Calculated properties

| Crystal | System | Method | Remark | Result |
|---|---|---|---|---|
| Si(100)-(2×1), with one NH2 and one H on each dimer, and every NH2 on the same side of the row | band of the Si-H stretch of SiH bonded to three Si (2 modes per cell) at the reacting site before the step N-H* + MoO2Cl2 → N-MoO2Cl* + HCl, 1.2 nm² cell | PBEsol | not checked against measurements; rough, from few k-points | per-cell infrared absorption intensity summed over x and y in the surface plane 76 km/mol |
| α-cristobalite SiO2(101) slab bearing 4.9 single silanols (≡Si-OH) per square nanometer of surface | band of the Si-O stretch of OH bonded to Si (mixed with the motion of the slab's own bonds; one mode per cell) at the reacting site after the step O-H* + InMe3 → O-InMe2* + CH4, 1.6 nm² per periodic cell | PBEsol | not checked against measurements; the product may have lower forms | infrared intensity per cell for polarization perpendicular to the surface 31 km/mol |